Q: What does r²SCAN give for CaLa9Y2 [P4/mmm, No. 123]?
A: The d ln M/d ln V is 1.14 and the bulk modulus B is 25.2 GPa.

Task: estimate the r²SCAN result for CoRhV6 [Pm-3, No. 200].
Answer: d ln M/d ln V 15.7 and bulk modulus B 221 GPa

Q: What does r²SCAN give for Sc3Zn3Al [Imm2]?
A: The d ln M/d ln V is -0.27 and the bulk modulus B is 79.1 GPa.

Q: What does r2SCAN+U give for FeO12P4 [C2/c, No. 15]?
A: The d ln M/d ln V is 0.08 and the bulk modulus B is 38.7 GPa.

Task: estimate the r²SCAN result for B4MnZr [Pbam, No. 55].
Answer: d ln M/d ln V 3.65 and bulk modulus B 225 GPa

Q: What does r²SCAN give for Y2CoIrZn [Imm2]?
A: The d ln M/d ln V is 2.31 and the bulk modulus B is 103 GPa.

Task: estimate the r²SCAN result for Ta3NbMn8 [P3m1].
Answer: d ln M/d ln V 1.96 and bulk modulus B 117 GPa

Q: What does r²SCAN give for MnPd2Ag [P4/mmm]?
A: The d ln M/d ln V is 0.17 and the bulk modulus B is 139 GPa.

Task: estimate the r²SCAN result for bcc Nd [Im-3m, No. 229] (remark: 4f moments left out).
Answer: d ln M/d ln V -0.08 and bulk modulus B 32.9 GPa
When Nd (P63/mmc) is measured, the bulk modulus is 32.7 GPa (measurement temperature between 1 and 300 K).

Task: estimate the r2SCAN+U result for Fe2NbO9Sr3 [P-3m1, No. 164].
Answer: d ln M/d ln V 0.11 and bulk modulus B 169 GPa

Task: estimate the r²SCAN result for Pd12VY3 [P4/mmm, No. 123].
Answer: d ln M/d ln V 1.87 and bulk modulus B 145 GPa

Task: estimate the r²SCAN result for AlCrS4Zn [Imma, No. 74].
Answer: d ln M/d ln V 0.34 and bulk modulus B 95.1 GPa

Task: estimate the r2SCAN+rVV10 result for TaSeS [R3m].
Answer: d ln M/d ln V 0.83 and bulk modulus B 37.9 GPa

Q: What does r²SCAN give for Al2B2Fe [P4/mbm, No. 127]?
A: The d ln M/d ln V is 7.01 and the bulk modulus B is 194 GPa.

Task: estimate the r²SCAN result for Sc8CoSn2 [Immm].
Answer: d ln M/d ln V 1.34 and bulk modulus B 67.4 GPa

Task: estimate the r²SCAN result for V4MnIr5 [P4/mmm].
Answer: d ln M/d ln V 1.51 and bulk modulus B 264 GPa